Calculated properties

crystal; space group; case; theory; remark; result
trigonal Pd13 Tl9; P-3m1, #164; neutral palladium vacancy (V(Pd)) (site 2 of 4), 44-atom host supercell; DFT (r2SCAN); -; density of electronic states g(E) within roughly 0.4 eV on either side of the Fermi level 0.365 states/eV per atom
monoclinic Co3 Si2 Zr1; C2/m, #12; neutral interstitial hydrogen atom (H(i)), 36-atom host supercell; DFT (LDA); -; density of electronic states g(E) within roughly 0.4 eV on either side of the Fermi level 0.702 states/eV per atom
rhombohedral Rh2 Sn4 Zn1; R-3m, #166; substitutional gallium impurity at the zinc site (Ga(Zn)), substitution level 1/4; DFT (LDA); -; density of electronic states g(E) within roughly 0.4 eV on either side of the Fermi level 0.444 states/eV per atom
RuCuAl3; I4mm; neutral Al-on-Ru antisite, 25-atom cell; DFT (PBEsol); -; density of electronic states g(E) within roughly 0.4 eV on either side of the Fermi level 0.280 states/eV per atom
TaPtSSe3; P3m1; As substituting for Se (site 3 of 3), 1 in 12; HSE06+D3(BJ); -; density of electronic states g(E) within roughly 0.4 eV on either side of the Fermi level 0.369 states/eV per atom
tetragonal Cu1 O1; P42/mmc, #131; substitutional palladium impurity at the copper site (Pd(Cu)), substitution level 1/16; DFT (PBEsol); -; density of electronic states g(E) within roughly 0.4 eV on either side of the Fermi level 0.557 states/eV per atom
Ba2Ag3Al4Sn; P-4m2; neutral Al vacancy (site 1 of 3), 30-atom cell; r2SCAN+SOC; -; density of electronic states g(E) within roughly 0.4 eV on either side of the Fermi level 0.509 states/eV per atom
monoclinic Sb1 Sc3 Te2; C2/c, #15; -; DFT (r2SCAN); -; density of electronic states g(E) within roughly 0.4 eV on either side of the Fermi level 0.632 states/eV per atom
tetragonal La1 Rh4 Si4 Y1; P4/mmm, #123; neutral rhodium-on-lanthanum antisite defect (Rh(La)), 40-atom host supercell; HSE12s; -; density of electronic states g(E) within roughly 0.4 eV on either side of the Fermi level 0.316 states/eV per atom
monoclinic As1 La4 S2 Sn1; P2/m, #10; substitutional silicon impurity at the arsenic site (Si(As)), substitution level 1/4; HISS; -; density of electronic states g(E) within roughly 0.4 eV on either side of the Fermi level 0.225 states/eV per atom
NiAs-type AlAs; P63/mmc, #194; substitutional germanium impurity at the aluminum site (Ge(Al)), substitution level 1/24; hybrid DFT (HSE06); -; density of electronic states g(E) within roughly 0.4 eV on either side of the Fermi level 0.166 states/eV per atom
trigonal Ca1 Cu1 Mg1; P31m, #157; -; DFT (r2SCAN); -; density of electronic states g(E) within roughly 0.4 eV on either side of the Fermi level 0.572 states/eV per atom
tetragonal Ca2 Ga3 In1 Zn4; P-4m2, #115; substitutional tin impurity at the indium site (Sn(In)), substitution level 1/4; DFT (PBEsol); -; density of electronic states g(E) within roughly 0.4 eV on either side of the Fermi level 0.328 states/eV per atom
tetragonal Al9 Cu2 Ir1; P4/mmm, #123; neutral aluminum vacancy (V(Al)) (site 3 of 4), 48-atom host supercell; DFT (PBEsol); -; density of electronic states g(E) within roughly 0.4 eV on either side of the Fermi level 0.348 states/eV per atom
orthorhombic La2 Pt5 Zn5; Pmmm, #47; substitutional silver impurity at the platinum site (Ag(Pt)) (next to 6 Zn), substitution level 1/10; DFT (r2SCAN); -; density of electronic states g(E) within roughly 0.4 eV on either side of the Fermi level 0.456 states/eV per atom
tetragonal Co1 Ni2 Pt1; P4/mmm, #123; -; WC; -; "density of electronic states g(E) within roughly 0.4 eV on either side of the Fermi level 1.356 states/eV per atom; degree of spin polarisation around EF -58.93 %; largest local magnetic moment (spin contribution) 1.808 μB"
rhombohedral Ag2 Ba3; R-3, #148; substitutional lithium impurity at the silver site (Li(Ag)), substitution level 1/12; optB88-vdW; -; density of electronic states g(E) within roughly 0.4 eV on either side of the Fermi level 0.894 states/eV per atom
rhombohedral Ag1 Pt3 Sc4; R-3m, #166; neutral interstitial hydrogen atom (H(i)), 32-atom host supercell; hybrid DFT (HSE06); -; density of electronic states g(E) within roughly 0.4 eV on either side of the Fermi level 0.463 states/eV per atom
monoclinic Hf1 Te4 Ti1; P2/m, #10; -; optB88-vdW; -; density of electronic states g(E) within roughly 0.4 eV on either side of the Fermi level 0.464 states/eV per atom
rhombohedral Nb1 Te8 Zr3; R-3m, #166; -; HSE06+D3(BJ); -; density of electronic states g(E) within roughly 0.4 eV on either side of the Fermi level 0.341 states/eV per atom
AlB2-type ScB2; -; substitutional vanadium impurity at the scandium site, substitution level 1/8; DFT (LDA); -; density of electronic states g(E) within roughly 0.4 eV on either side of the Fermi level 0.272 states/eV per atom
tetragonal Au1 Ge1 In2 Sr1; I4mm, #107; substitutional hafnium impurity at the strontium site (Hf(Sr)), substitution level 1/5; DFT (r2SCAN); -; density of electronic states g(E) within roughly 0.4 eV on either side of the Fermi level 0.351 states/eV per atom
trigonal Pt4 S1 Se7; P3m1, #156; -; HSE06+D3(BJ); doubtful: it relaxed to a cell whose proportions differ from the given one's by over 8%; density of electronic states g(E) within roughly 0.4 eV on either side of the Fermi level 0.153 states/eV per atom
tetragonal Ni9 Sb2 Zn1; P4/mmm, #123; substitutional gallium impurity at the zinc site (Ga(Zn)), substitution level 1/4; DFT (r2SCAN); -; "density of electronic states g(E) within roughly 0.4 eV on either side of the Fermi level 0.602 states/eV per atom; degree of spin polarisation around EF -16.34 %; net spin magnetization integrated over the cell 3.024 μB; largest local magnetic moment (spin contribution) 0.413 μB"
La2RhAu3Zn4; P-4m2; neutral La-on-Au antisite (4-fold site), 30-atom cell; DFT (PBEsol); -; density of electronic states g(E) within roughly 0.4 eV on either side of the Fermi level 0.606 states/eV per atom
triclinic Br4 O1 Tl1 W1; P-1, #2; substitutional nitrogen impurity at the oxygen site (N(O)), substitution level 1/4; DFT (r2SCAN); -; density of electronic states g(E) within roughly 0.4 eV on either side of the Fermi level 0.528 states/eV per atom
C1 Nb2 Se2; -; freestanding sheet; SG4; -; density of electronic states g(E) within roughly 0.4 eV on either side of the Fermi level 0.243 states/eV per atom
tetragonal Ca1 Sb1 Sn2; P4/mmm, #123; -; rMS-RPBEl; -; density of electronic states g(E) within roughly 0.4 eV on either side of the Fermi level 0.492 states/eV per atom
tetragonal Al2 Cu2 Pd2 Ti1 Zr1; P-4m2, #115; -; SOGGA; -; density of electronic states g(E) within roughly 0.4 eV on either side of the Fermi level 0.458 states/eV per atom
tetragonal Ca2 Co1 N1 Pt1; P4/mmm, #123; neutral cobalt-on-platinum antisite defect (Co(Pt)), 30-atom host supercell; DFT (r2SCAN); doubtful: the cells may be in different spin or electronic states, so their differences needn't come from the stated change; density of electronic states g(E) within roughly 0.4 eV on either side of the Fermi level 0.356 states/eV per atom
orthorhombic Ca1 Sn1 Zn1; Pnma, #62; -; AM05; -; density of electronic states g(E) within roughly 0.4 eV on either side of the Fermi level 0.254 states/eV per atom
RuRh2Co; P4/mmm; -; DFT (r2SCAN); -; "density of electronic states g(E) within roughly 0.4 eV on either side of the Fermi level 0.989 states/eV per atom; degree of spin polarisation around EF -24.15 %; largest local magnetic moment (spin contribution) 2.186 μB"